When the (11-20) surface of CaZrO3 (space group P3m1) (3.5 Å film) is calculated with DFT (PBE), the E_vac − E_VBM is 5.3 eV.